Computed values

compound  symmetry  functional  result
nickel chromium sulfide Ni$_{2}$CrS$_{4}$  #74  r2SCAN meta-GGA  on-site magnetic moment m_Cr 2.56 Bohr magnetons
intermetallic VFeCo$_{2}$  #123  r2SCAN meta-GGA  on-site magnetic moment m_V -1.50 Bohr magnetons; on-site magnetic moment m_Fe 2.47 Bohr magnetons; on-site magnetic moment m_Co 1.20 Bohr magnetons
haydeeite (Cu$_{3}$Mg(OH)$_{6}$Cl$_{2}$)  -  r²SCAN+rVV10  on-site magnetic moment m_Cu 0.70 Bohr magnetons; on-site magnetic moment m_O 0.07 Bohr magnetons
Ba6Gd2W3O18  R-3m  r2SCAN meta-GGA  on-site magnetic moment m_Gd 6.81 Bohr magnetons
intermetallic FePt$_{2}$  #139  r2SCAN meta-GGA  on-site magnetic moment m_Fe 3.34 Bohr magnetons; on-site magnetic moment m_Pt 0.33 Bohr magnetons
LaAlNpO6  P-31c  r2SCAN meta-GGA  on-site magnetic moment m_Np 1.02 Bohr magnetons; on-site magnetic moment m_O -0.04 Bohr magnetons
AgMgCrCl6  P-31c  r²SCAN+U  on-site magnetic moment m_Cr 2.76 Bohr magnetons
sodium lead vanadium fluoride NaPbVF$_{6}$  #163  r²SCAN+U  on-site magnetic moment m_V 1.54 Bohr magnetons
Sc4NiC2  Cmcm  r2SCAN meta-GGA  on-site magnetic moment m_Ni -0.05 Bohr magnetons
CsAg2PuBr6  P-1  r²SCAN+U  on-site magnetic moment m_Pu 4.82 Bohr magnetons
gadolinium manganese boride GdMnB$_{4}$  #55  r2SCAN meta-GGA  on-site magnetic moment m_Gd 6.99 Bohr magnetons; on-site magnetic moment m_Mn -2.10 Bohr magnetons
RaLaZnAmO$_{5}$  #69  r2SCAN meta-GGA  on-site magnetic moment m_Am 5.38 Bohr magnetons
copper manganese telluride CuMnTe$_{2}$  #115  r²SCAN+rVV10  on-site magnetic moment m_Cu -0.15 Bohr magnetons; on-site magnetic moment m_Mn 4.16 Bohr magnetons; on-site magnetic moment m_Te -0.10 Bohr magnetons
CuTiTe2  P21/m  r2SCAN meta-GGA  on-site magnetic moment m_Ti 0.90 Bohr magnetons
cerium copper arsenide CeCuAs$_{2}$  #129  r2SCAN meta-GGA  on-site magnetic moment m_Ce 0.78 Bohr magnetons
sodium indium vanadium fluoride NaIn$_{2}$VF$_{6}$  #166  r²SCAN+U  on-site magnetic moment m_V 1.55 Bohr magnetons
Eu2Ge  Pnma  r2SCAN meta-GGA  on-site magnetic moment m_Ge -0.20 Bohr magnetons
lithium indium uranium selenide Li$_{3}$InU$_{3}$Se$_{8}$  #166  r2SCAN meta-GGA  on-site magnetic moment m_U 2.43 Bohr magnetons
intermetallic Mn$_{3}$NiPt$_{4}$  #65  r2SCAN meta-GGA  on-site magnetic moment m_Ni 0.89 Bohr magnetons
nickel manganese fluoride NiMnF$_{6}$  #148  r²SCAN+U  on-site magnetic moment m_Ni 1.74 Bohr magnetons; on-site magnetic moment m_Mn 2.56 Bohr magnetons; on-site magnetic moment m_F 0.04 Bohr magnetons
intermetallic Sr$_{8}$NiAu$_{2}$  #12  r2SCAN meta-GGA  on-site magnetic moment m_Ni 0.07 Bohr magnetons
FrEuSiS$_{4}$  #19  r²SCAN+rVV10  on-site magnetic moment m_Eu 6.34 Bohr magnetons
MnPuO$_{4}$(OH)$_{2}$  #8  r²SCAN+U  on-site magnetic moment m_Mn 3.24 Bohr magnetons; on-site magnetic moment m_Pu 1.24 Bohr magnetons
Rb6RuF12  R-3  r2SCAN meta-GGA  on-site magnetic moment m_Ru 1.63 Bohr magnetons
cesium barium manganese iodide CsBaMn$_{2}$I$_{8}$  #147  r²SCAN+U+rVV10  on-site magnetic moment m_Mn 4.42 Bohr magnetons
cesium silver manganese bromide Cs$_{3}$AgMn$_{2}$Br$_{9}$  #164  r²SCAN+U+rVV10  on-site magnetic moment m_Ag -0.15 Bohr magnetons; on-site magnetic moment m_Mn 4.41 Bohr magnetons
palladium uranium selenide PdUSe$_{3}$  #62  r2SCAN meta-GGA  on-site magnetic moment m_U 2.02 Bohr magnetons
lanthanum cerium bromide La$_{2}$CeBr$_{6}$  #12  r²SCAN+rVV10  on-site magnetic moment m_La 0.31 Bohr magnetons; on-site magnetic moment m_Ce 1.53 Bohr magnetons
intermetallic Sc$_{2}$MnZn$_{3}$  #194  r2SCAN meta-GGA  on-site magnetic moment m_Sc -0.27 Bohr magnetons; on-site magnetic moment m_Mn 3.69 Bohr magnetons
yttrium chromium fluoride YCrF$_{6}$  #12  r²SCAN+U+rVV10  on-site magnetic moment m_Cr 2.39 Bohr magnetons
Fe2Rh5Ga  Pbam  r2SCAN meta-GGA  on-site magnetic moment m_Fe 3.42 Bohr magnetons; on-site magnetic moment m_Ga -0.04 Bohr magnetons
NiMnAsO$_{6}$  #163  r²SCAN+U  on-site magnetic moment m_Ni 1.79 Bohr magnetons; on-site magnetic moment m_Mn -2.51 Bohr magnetons; on-site magnetic moment m_O 0.17 Bohr magnetons